## ZrRhAl₅ (P4/mmm, tetragonal), under biaxial strain of -0.8% in the (100) plane
SCAN results
density of states within about 0.2 eV of the Fermi level: 0.308 states/eV per atom

## PuPt2Si2 (P4/nmm), +0.5% biaxial strain in the (001) plane
DFT-r2SCAN results
remark: not the ground state
density of states within about 0.2 eV of the Fermi level: 0.674 states/eV per atom
spin polarisation near the Fermi level: 35.63 %
largest spin moment on one atom: 4.968 μB
energy relative to the unstrained cell: 0.466 meV/atom
mean in-plane stress, positive in tension: 0.879 GPa

## SbAl₂NAs₂ (Imm2, orthorhombic)
DFT-HSE06 results
density of states within about 0.2 eV of the Fermi level: 0.220 states/eV per atom

## CdAg₃ (Cmcm, orthorhombic)
DFT-PBEsol results
density of states within about 0.2 eV of the Fermi level: 0.221 states/eV per atom
energy relative to the Pm-3m structure: 12.97 meV/atom

## Pt₄CuAl₃ (P2/m, monoclinic)
vdW-DF-cx results
density of states within about 0.2 eV of the Fermi level: 0.319 states/eV per atom

## ZrHf4Co (P4/mmm)
DFT (LDA) results
density of states within about 0.2 eV of the Fermi level: 1.086 states/eV per atom

## Cu₆Sn (R3̄m, rhombohedral)
DFT-r2SCAN results
density of states within about 0.2 eV of the Fermi level: 0.283 states/eV per atom
elastic constant C11: 228.2 GPa
elastic constant C12: 105.3 GPa
elastic constant C13: 95.29 GPa
elastic constant C33: 189.1 GPa
elastic constant C44: 27.99 GPa

## Co₃CuAl₄ (Pmmm, orthorhombic), using the Rh₃CuAl₄ cell parameters
DFT-r2SCAN results
density of states within about 0.2 eV of the Fermi level: 0.292 states/eV per atom
spin polarisation near the Fermi level: 16.34 %
largest spin moment on one atom: 1.100 μB

## TaPtGe (P2₁/m, monoclinic)
r2SCAN+SOC results
density of states within about 0.2 eV of the Fermi level: 0.357 states/eV per atom

## SrPtCuGa₂ (P4/nmm, tetragonal), (001) plane strained biaxially by +1.5%, remaining dimensions unchanged
DFT-r2SCAN results
remark: doubtful
density of states within about 0.2 eV of the Fermi level: 0.458 states/eV per atom

## Fe₂In (P3̄m1, trigonal), using the Fe₂Al cell parameters
DFT (LDA) results
density of states within about 0.2 eV of the Fermi level: 0.832 states/eV per atom
mean Fermi velocity: 3.567 10⁵ m/s
spin polarisation near the Fermi level: -18.84 %
largest spin moment on one atom: 1.882 μB

## TiTa2VC3 (R3m)
optB88-vdW results
density of states within about 0.2 eV of the Fermi level: 0.638 states/eV per atom

## NbRu₅Al₄ (P4/mmm, tetragonal)
LAK results
density of states within about 0.2 eV of the Fermi level: 0.573 states/eV per atom

## inverse Heusler Ti₂FeGa (F4̄3m, cubic), +1.2% [111] uniaxial strain
TM results
density of states within about 0.2 eV of the Fermi level: 1.676 states/eV per atom
mean Fermi velocity: 1.471 10⁵ m/s
energy relative to the unstrained cell: 1.068 meV/atom
uniaxial stress, positive in tension: 2.307 GPa

## CuPdSn₆ (R3̄, rhombohedral), using the CuAuSn₆ cell parameters
DFT-PBEsol results
density of states within about 0.2 eV of the Fermi level: 0.464 states/eV per atom

## Mo5Ag2 (C2/m)
optB88-vdW results
density of states within about 0.2 eV of the Fermi level: 0.766 states/eV per atom

## LiMnBi (P4/nmm, tetragonal), using the LiMnSb cell parameters
DFT-HSE06 results
density of states within about 0.2 eV of the Fermi level: 0.133 states/eV per atom
spin polarisation near the Fermi level: -24.84 %
largest spin moment on one atom: 4.540 μB

## Ba₃TaSe₆ (C2/m, monoclinic)
DFT-PBEsol results
density of states within about 0.2 eV of the Fermi level: 0.353 states/eV per atom

## rutile WO2 (P42/mnm), at 4.5 GPa
DFT-r2SCAN results
density of states within about 0.2 eV of the Fermi level: 0.287 states/eV per atom

## Co₄NiCu₃ (R3̄m, rhombohedral)
DFT-r2SCAN results
density of states within about 0.2 eV of the Fermi level: 0.812 states/eV per atom
spin polarisation near the Fermi level: -64.34 %
largest spin moment on one atom: 1.865 μB

## Nb₄Mo₃Ni₂ (P3̄m1, trigonal), -1.5% [11̄00] uniaxial strain
DFT-r2SCAN results
density of states within about 0.2 eV of the Fermi level: 1.023 states/eV per atom
energy relative to the unstrained cell: 1.824 meV/atom
uniaxial stress, positive in tension: -2.622 GPa

## PdZn₂Al (P6₃/mmc, hexagonal)
DFT-r2SCAN results
density of states within about 0.2 eV of the Fermi level: 0.217 states/eV per atom

## LaZn₂GeC (Cmcm, orthorhombic)
WC results
density of states within about 0.2 eV of the Fermi level: 0.418 states/eV per atom

## PbCdSnTe₃ (P3m1, trigonal), under biaxial strain of +3.6% in the (0001) plane
DFT-PBEsol results
density of states within about 0.2 eV of the Fermi level: 0.045 states/eV per atom
energy relative to the unstrained cell: 14.03 meV/atom
mean in-plane stress, positive in tension: 2.005 GPa